When Ti2I5Br in Cm is calculated with r2SCAN+rVV10, the volume is 35.1 Å³/atom.

When tetragonal Mn2InAl in P4/mmm is calculated with DFT-PBEsol, the bulk modulus B is 129 GPa.

When Hf2InTe4 in P2/m is calculated with MACE-MPA-0 (machine-learned potential), the bulk modulus B is 24 GPa.

We ran DFT-HSE06 on pyrochlore Bi2Sn2O7 in Fd-3m (+2% biaxial strain in the (110) plane, other dimensions held) and found that its calculated minimum direct band gap is 4.157 eV, its E(ε) − E(0) is 12.52 meV per atom and its ⟨σ_∥⟩ (tension positive) is 7.425 GPa.

We ran DFT-r2SCAN on rhombohedral SrBi2SnO6 in R3 (-1.6% equibiaxial strain in (10-10)) (remark: doubtful) and found that its directional harmonic mean hole mass ⟨1/m_h*⟩⁻¹ is 4.790 m₀.

We ran r2SCAN+SOC on orthorhombic BaZnGa2 in Cmcm and found that its N(E) within ~0.2 eV of E_F is 0.302 states/eV per atom.

When triclinic Zn4HgSeTe4 in P1 (under biaxial strain of +2.4% in the (001) plane, other dimensions fixed) is calculated with DFT-HSE06, the calculated minimum direct band gap is 1.329 eV, the E(ε) − E(0) is 10.18 meV per atom and the ⟨σ_∥⟩ (tension positive) is 2.391 GPa.

When cubic La3Te4 in I-43d (-2% uniaxial strain parallel to [110]) is calculated with optB88-vdW, the N(E) within ~0.4 eV of E_F is 0.851 states/eV per atom.

When monoclinic Li2HgSnS2Te2 in C2 (under +1.8% shear between [010] and [001]) is calculated with DFT-HSE06, the nearest-neighbor distance averaged over all atoms is 2.545 Å, the shortest center-to-vertex distance in the Li coordination polyhedron is 2.424 Å and the first-shell Li bond distance (max.) is 2.789 Å.

When rhombohedral TaS2H in R3m is calculated with rVV10, the calculated bandgap is 1.94 eV.

When Ba2N in R-3m is calculated with vdW-DF3-opt2, the formation enthalpy is -0.59 eV atom⁻¹.

When monoclinic CaTaO2 in C2/m is calculated with DFT-r2SCAN, the formation enthalpy is -2.19 eV atom⁻¹.

We ran BEEF-vdW on monoclinic In3GaPAs3 in Cm and found that its calculated bandgap is 0.00 eV.

When cubic SrNbF6 in Fm-3m is calculated with DFT (LDA), the bulk modulus B is 68 GPa.

When monoclinic Zn4CoIr7 in C2 is calculated with DFT-PBEsol, the volume is 13.5 Å³/atom.

We ran TASK on tetragonal Mg2CdZn2Se5 in I-4m2 and found that its directional harmonic mean hole mass ⟨1/m_h*⟩⁻¹ is 0.586 m₀.

When rhombohedral RbReF6 in R-3m is calculated with optB86b-vdW (remark: doubtful: the average over energy may be far from the value at the Fermi level itself, and can even change the other way), the N(E) within ~0.2 eV of E_F is 0.982 states/eV per atom.

When Ti4Ag3 in I4/mmm is calculated with MACE-MPA-0 (machine-learned potential), the formation enthalpy is -0.07 eV atom⁻¹.

We ran DFT-PBEsol on orthorhombic BaZnMnO4 in Fmm2 (remark: doubtful: it relaxed to a cell whose proportions differ from the given one's by over 8%) and found that its calculated bandgap is 0.37 eV.

We ran SG4 on trigonal Ga3Sc5N7P in P3m1 (in the unit cell of Ga3Al5N7P) and found that its calculated bandgap is 0.00 eV.

We ran r2SCAN+D3(BJ) on rhombohedral Na2PdI6 in R-3 and found that its directional harmonic mean hole mass ⟨1/m_h*⟩⁻¹ is 0.571 m₀, its modulus of rigidity (Hill average) is 7.85 GPa, its Young's modulus E in the Hill approximation is 20.25 GPa, its elastic stiffness constant C11 is 29.91 GPa and its elastic stiffness constant C12 is 11.69 GPa.

When SiCl4 in C2/c is calculated with DFT (LDA), the electron effective mass m* is 1.89 m₀.

When hexagonal Na3Al3Ga2N6 in P-6 is calculated with DFT-PBEsol, the volume is 12.2 Å³/atom.

When cubic Nb6MnMg in Pm-3 is calculated with r2SCAN+SOC, the volume is 17.1 Å³/atom.